DFT results

evGW0@r2SCAN run on CuAu-ordered copper indium sulfide (space group P4̄m2, no. 115), (001) plane strained biaxially by -1.6% finished: calculated band gap = 0.61 eV [experiment: unstrained CuInS2 (I-42d): band gap 1.55 eV (bulk)]
HSE06 run on NaYSSe (space group R3m), +1.5% shear strain between [0001] and [1-100] finished: calculated band gap = 2.90 eV
BLYP run on LaNbVSi2C (space group P4/mmm) finished: calculated band gap = 0.00 eV
PBEsol+DMFT run on TaPd₂Au (space group R3̄m, no. 166) finished: calculated band gap = 0.00 eV